Formula & Symmetry & Case & Functional & Remark & top zone-centre optical mode [cm^-1] \\
\hline
monoclinic Ag$_{2}$B$_{2}$SeTe$_{3}$ & C2 & +1.5% biaxial strain in the (001) plane & r²SCAN & without LO-TO splitting & 534 \\
monoclinic Sr$_{2}$Ca$_{2}$Cd$_{2}$P$_{2}$BiSb & Cm & on the lattice of Sr2Ca2Mg2P2BiSb & PET-OMAD-S (machine-learned potential) & without LO-TO splitting & 253 \\